{"compound": "C₁₄H₁₀BrN₃O₃S", "space_group": "P1̄, triclinic", "method": "r2SCAN with spin–orbit coupling", "r2SCAN gap with the coupling [eV]": 1.79}